According to DFT-PBEsol, the (0001) surface of alpha-quartz SiO2 [P3221] (5.4 Å film) has an electron affinity (EA) of 4.83 eV. When SiO2 (amorphous) is measured, the electron affinity is 0.9 eV (298 K).